{"compound": "orthorhombic NaClO4", "method": "r2SCAN", "effective electron mass in the b direction [mₑ]": 0.61, "electron effective mass along c [mₑ]": 0.63, "electron effective mass along a [mₑ]": 0.63}
{"compound": "CuMnSb2Se5", "space_group": "No. 36", "method": "r2SCAN+rVV10", "modulus of the Mn atomic spin moment with SO coupling [μ_B]": 4.01, "net μ_spin (SOC) [μB per formula unit]": 4.03}